Calculated properties

Calculations on O adatom on Ru(0001) precovered with 5.9 O atoms per nm² (A = 1.02 nm²) with rev-vdW-DF2 yield a net Bader charge on the adsorbate of -0.78 e, a work function change on adsorption of 0.16 eV and a highest harmonic wavenumber of the adsorbate of 510 cm-1. Calculations on chain-C6 adsorbed on Mo(110) (chain-C6: a chain of bare carbon atoms) with rev-vdW-DF2 yield a net Bader charge on the adsorbate of -3.14 e, a work function change on adsorption (one adsorbate per 1.12 nm²) of 0.16 eV and a highest harmonic wavenumber of the adsorbate of 1348 cm-1.